Simulation summary

monoclinic Ba2Nb2O7 (space group #12), [010] axis strained uniaxially by -3% by r2SCAN → lowest zone-centre optic mode frequency (negative when imaginary) 57.85 cm^-1, mean electronic dielectric constant ε_∞ 3.123, mean long-wavelength refractive index 1.767
V3Mo5 (space group P4/mmm), -1.5% biaxial strain in the (001) plane by PBEsol → lowest zone-centre optic mode frequency (negative when imaginary) 74.35 cm^-1
monoclinic In3AlSb3As (space group #8), [100] axis strained uniaxially by -0.5% by r2SCAN → lowest zone-centre optic mode frequency (negative when imaginary) 48.41 cm^-1
trigonal Mo2Si (space group #162) by r2SCAN → lowest zone-centre optic mode frequency (negative when imaginary) 11.95 cm^-1
rhombohedral CsAgBr2 (space group #166) by PBEsol → lowest zone-centre optic mode frequency (negative when imaginary) 48.76 cm^-1, mean electronic dielectric constant ε_∞ 3.997, mean long-wavelength refractive index 1.999, birefringence (n_e − n_o) -0.080
tetragonal Rh2AgIn (space group #123), with the lattice vectors of Rh2ZnIn by HSE06 → lowest zone-centre optic mode frequency (negative when imaginary) 161.8 cm^-1
rhombohedral GaAlO3 (space group #160), at a pressure of 1.5 GPa by rev-vdW-DF2 → lowest zone-centre optic mode frequency (negative when imaginary) 130.3 cm^-1, average κ_L at 300 K 5.848 W/mK, lattice thermal conductivity perpendicular to the c axis at 300 K 5.603 W/mK, κ_ph ∥ c at 300 K 6.337 W/mK, isotopically pure lattice thermal conductivity κ_pure at 300 K, averaged over x, y and z 5.864 W/mK
tetragonal RbKCa2P2 (space group #99), with the lattice vectors of RbKCa2As2 by r2SCAN → lowest zone-centre optic mode frequency (negative when imaginary) 43.30 cm^-1
monoclinic Sn3Si5GeC3 (space group #8), (001) biaxial strain, ε = +1.5% by r2SCAN → lowest zone-centre optic mode frequency (negative when imaginary) 102.8 cm^-1
monoclinic BaZrAsPO8 (space group #8), (001) biaxial strain, ε = -0.8% by PBEsol → lowest zone-centre optic mode frequency (negative when imaginary) -34.97 cm^-1, mean electronic dielectric constant ε_∞ 3.244, mean long-wavelength refractive index 1.801
trigonal Ta2TiCo9 (space group #164), +3% (0001) biaxial strain, out-of-plane dimension fixed by PET-MAD-S 1.6 (machine-learned potential) → lowest zone-centre optic mode frequency (negative when imaginary) 100.4 cm^-1
cubic CsRb2P (space group #225) by PBEsol → lowest zone-centre optic mode frequency (negative when imaginary) 57.17 cm^-1, birefringence (n_e − n_o) 0.000